{"formula": "interstitial O near the interface of SiO2 on the polar faces of 4H-SiC", "case": "0.7 Å into the amorphous SiO2 from interface 1, the Si face, (0001), of 4H-SiC against SiO2, bonded to 1 C + 1 Si at charge +2, bonded to 1 Si at charge -2", "xc": "HISS", "remark": "one site in one model; a metastable level in HSE06; the same calculation in HSE06 missed its lab check", "ε(+2/+1) − E_VBM, 4H-SiC [eV]": 0.88, "ε(+1/0) − E_VBM, 4H-SiC [eV]": 0.83}